formula, system, method, remark, spacing between cation layers 7 and 8 (counted from the face with the higher vacuum level) [Å]
freestanding (210)-oriented antipolar Pbca Hf0.5Zr0.5O2 thin film with a thickness of 8 cation layers, "indices in the a, b, c = 10.0, 5.2, 5.1 Å setting, Hf/Zr alternating plane by plane, after adsorption of 6 H2O per side per 73 Å² cell", r²SCAN+rVV10, not checked against measurements; sensitive to the arrangement of H, 1.599